Calculated properties

Within GGA-PBE, Cu3Au-type MnZn3 (remark: not the ground state) is found to have a C12 of 68.35 GPa, a C44 of 64.50 GPa, a maximum site-projected spin moment of 3.000 μ_B, a Drude plasma energy ħω_p averaged over directions of 6.392 eV, a direction-averaged ρλ of 8.504 10⁻¹⁶ Ω m² and a Poisson's ratio (Hill) of 0.281. In experiments on MnZn3 (α), the ordered moment is 2.5 μB (for Mn, neutron diffraction).

Within GGA-PBE, FeNi3Pt in I4mm (+2% biaxial (001) strain at constant perpendicular cell length) is found to have a magnetization M of 0.99 μ_B/atom.

B4Hf3NZr2 in R3m was studied in SevenNet-l3i5 (machine-learned potential), where its enthalpy of formation equals -0.71 eV per atom.

Within GGA-PBEsol, As2Ga2In3P3 in Imm2 (+1% biaxial (001) strain at constant perpendicular cell length) is found to have a computed direct gap Eg,dir of 0.194 eV.

Nb2WMo2 in I4/mmm was studied in GGA-PBE, where its density of states within about 0.2 eV of the Fermi energy equals 0.538 states/eV per atom.

Within HSE06@PBE, Ca2WMoO8 in C2 is found to have a computed direct gap Eg,dir of 5.114 eV.

CoO6Ta2 in P42/mnm was studied in r²SCAN, where its magnetization M equals 0.33 μ_B/atom.

Within PBEsol+D3, beta-InSe in P63/mmc is found to have a C13 of 16.38 GPa, a C33 of 50.30 GPa, a C44 of 9.84 GPa and a Poisson's ratio (Hill) of 0.295.

Within GGA-PBE, hcp Al is found to have a lowest optical phonon frequency at Γ (imaginary shown as negative) of 139.2 cm-1.

beta-quartz GeO2 was studied in TPSS, where its computed direct gap Eg,dir equals 3.597 eV. As measured, GeO2 (rutile, P42/mnm) has a band gap of 4.68 eV.

Within GGA-PBEsol, CoGeNiSi in Pm ([100] axis strained uniaxially by -1.6%) is found to have a density of states within about 0.2 eV of the Fermi energy of 0.326 states/eV per atom, a strain energy per atom of 1.038 meV atom⁻¹ and an applied uniaxial stress (σ > 0 for tension) of -1.558 GPa.

B6Eu4Fe3 in R-3m was studied in PBE+U, where its maximum site-projected spin moment equals 6.770 μ_B.

Within PET-MAD-S 1.6+D3(BJ) (machine-learned potential), Li2PNbS6 in R3 is found to have a cell volume per atom of 20.8 Å³/atom.

GeHf5N8 in I-4 (-2.25% (001) biaxial strain) was studied in GGA-PBE, where its strain energy per atom equals 5.161 meV atom⁻¹ and its average in-plane stress (σxx + σyy)/2 (tensile > 0) equals -1.985 GPa.

Within PBE+D3, Al2Mg3O6 in R3m is found to have a cell volume per atom of 10.7 Å³/atom.

Within PBE+U, V2CrO3F6 in Cc is found to have a magnetization M of 0.33 μ_B/atom.